Calculated properties

LAK on r2SCAN geometries gives an O atom (bonded to 4 Zn; 3.30 Å from the defect) at an O vacancy (charge 0; the missing O was bonded to 1 Ga and 3 Zn; nearest metals Zn at 1.7 Å, Zn at 1.7 Å, Zn at 1.9 Å, Ga at 2.1 Å and Ga at 3.3 Å) in amorphous In-Ga-Zn oxide (In:Ga:Zn = 1:3:6) (remark: such values missed their lab check; a learned potential made the glass; the sign means little, as η is near 1) a ¹⁷O C_Q of -2.37 MHz.
LAK on r2SCAN geometries gives an O atom (bonded to 2 Ga and 1 Zn; 3.41 Å from the defect) at an O vacancy (charge +2; the missing O was bonded to 2 Ga and 1 Zn; nearest metals Zn at 1.7 Å, Ga at 2.2 Å, Ga at 2.6 Å, Ga at 3.1 Å and Zn at 3.1 Å) in amorphous Ga-Zn-O with Ga:Zn = 2:1 (remark: such values missed their lab check; a learned potential made the glass; includes a lasting rearrangement of the glass) a ¹⁷O C_Q of 4.95 MHz.
LAK on r2SCAN geometries predicts that an O atom (bonded to 2 In and 2 Zn; to 2 In and 1 Zn without the defect; 3.73 Å from the defect) at an O vacancy holding one H (charge -1; as H on metal; the missing O was bonded to 2 In and 2 Zn; nearest metals In at 1.9 Å, Zn at 2.1 Å, Zn at 2.1 Å, In at 2.2 Å and Zn at 3.5 Å) in amorphous In-Zn-O with In:Zn = 1:2 (remark: such values missed their lab check; a learned potential made the glass; it may ionize in a larger cell; metals trap two of the electrons, and in HSE06 such forms are almost never as stable as charge +1) has a ¹⁷O C_Q of 2.74 MHz.
DFT-r2SCAN predicts that an O atom (bonded to 2 In and 2 Ga; 3.90 Å from the defect) at an O vacancy holding one H (charge +1; as H on metal; the missing O was bonded to 3 In; nearest metals In at 2.0 Å, In at 2.1 Å, In at 2.3 Å, Zn at 2.8 Å and Ga at 3.3 Å) in a-In–Ga–Zn–O with cation ratio In:Ga:Zn = 3:1:1 (remark: such values missed their lab check; a learned potential made the glass; includes a lasting rearrangement of the glass) has a ¹⁷O C_Q of -3.56 MHz and an EFG tensor asymmetry of 0.33.
DFT-r2SCAN gives an O atom (bonded to 3 Ga; 2.74 Å from the defect) at an O vacancy holding one H (charge +1; as H on metal; the missing O was bonded to 3 Ga; nearest metals Ga at 1.9 Å, Ga at 1.9 Å, Ga at 2.2 Å, Ga at 3.2 Å and Ga at 3.4 Å) in glassy Ga₂O₃ (remark: such values missed their lab check; a learned potential made the glass) a ¹⁷O C_Q of 5.12 MHz and an EFG tensor asymmetry of 0.62.
HSE06 on r2SCAN geometries predicts that an O atom (bonded to 1 Ga and 2 Zn; 2.90 Å from the defect) at an O vacancy holding one H (charge +1; as H on metal; the missing O was bonded to 1 Ga and 2 Zn; nearest metals Zn at 1.7 Å, Zn at 2.0 Å, Ga at 2.9 Å, Ga at 3.0 Å and Ga at 3.4 Å) in amorphous Ga-Zn oxide (Ga:Zn = 1:1) (remark: such values missed their lab check; a learned potential made the glass) has a ¹⁷O C_Q of 5.05 MHz.
DFT-r2SCAN predicts that an O atom (bonded to 3 In and 1 Ga at 2.01 to 2.24 Å) in amorphous In-Ga-O with In:Ga = 2:1 (pristine, quenched model 4) (remark: such values missed their lab check; a learned potential made the glass) has a ¹⁷O C_Q of -2.35 MHz and an EFG tensor asymmetry of 0.65.
DFT-r2SCAN gives an O atom (bonded to 2 Ga and 1 Zn; 3.56 Å from the defect) at an O vacancy holding one H (charge +1; as H on metal; the missing O was bonded to 1 Ga and 3 Zn; nearest metals Zn at 1.9 Å, Zn at 1.9 Å, Ga at 2.4 Å, Zn at 3.0 Å and Ga at 3.4 Å) in amorphous In-Ga-Zn oxide (In:Ga:Zn = 1:3:2) (remark: such values missed their lab check; a learned potential made the glass) a ¹⁷O C_Q of -4.26 MHz and an EFG tensor asymmetry of 0.74.
HSE06 on r2SCAN geometries predicts that an O atom (bonded to 2 In and 1 Ga; 3.98 Å from the defect) at an O vacancy holding one H (charge +1; as H on metal; the missing O was bonded to 4 In; nearest metals In at 2.1 Å, In at 2.2 Å, In at 2.3 Å, In at 2.8 Å and In at 3.8 Å) in a-In–Ga–Zn–O with cation ratio In:Ga:Zn = 4:1:1 (remark: such values missed their lab check; a learned potential made the glass) has a ¹⁷O C_Q of 5.54 MHz.
DFT-r2SCAN predicts that an O atom (bonded to 3 Ga; 2.55 Å from the defect) at an O vacancy with one H 2.2 Å away (charge -1; as H on metal; the missing O was bonded to 1 In, 1 Ga and 1 Zn; the metals nearest to the vacant site are In at 1.6 Å, Ga at 1.7 Å, Zn at 2.5 Å, Zn at 2.7 Å and Ga at 3.7 Å) in glassy InGaZnO₄ (remark: such values missed their lab check; a learned potential made the glass; metals trap two of the electrons, and in HSE06 such forms are almost never as stable as charge +1) has a ¹⁷O C_Q of 5.68 MHz and an EFG tensor asymmetry of 0.49.
LAK on r2SCAN geometries gives an O atom (bonded to 2 Ga; to 2 Ga and 1 Zn without the defect; 1.49 Å from the defect) at interstitial H (charge +1; as a hydroxyl; nearest metals Ga at 2.3 Å, Zn at 2.4 Å, Ga at 2.4 Å, Ga at 2.6 Å and Zn at 2.7 Å) in amorphous Ga-Zn oxide (Ga:Zn = 1:2) (remark: such values missed their lab check; a learned potential made the glass) a ¹⁷O C_Q of -3.37 MHz.
HSE06 on r2SCAN geometries gives an O atom (bonded to 2 In and 2 Zn; to 1 In and 3 Zn without the defect; 2.38 Å from the defect) at interstitial H (charge -1; as H on metal; nearest metals Zn at 1.6 Å, In at 2.0 Å, Zn at 2.4 Å, Zn at 2.7 Å and Zn at 3.1 Å) in amorphous In-Zn-O with In:Zn = 1:1 (remark: such values missed their lab check; a learned potential made the glass; usually not the lowest form at this charge; includes a lasting rearrangement of the glass) a ¹⁷O C_Q of -2.53 MHz.